We ran r²SCAN+rVV10 on a surface Si atom (bonded to 4 O, and to N of the adsorbate; 1.0 Å below the adsorbate-free surface's top heavy atom) beside intact adsorbed HfCp(NMe2)3 on dehydrated amorphous SiO₂ with strained, exposed Si sites and 1.4 free OH/nm² (θ = 0.69 nm⁻²) (remark: one small patch, and a learned potential made the glass; the surface is metastable, as it has a lower form; partly dissociated, with a bond stretched by over 18%) and found that its shortest Si-O bond distance is 1.67 Å, its maximum Si–O bond length is 1.82 Å and its interatomic distance of the Si-N bond (substrate to adsorbate) is 1.84 Å.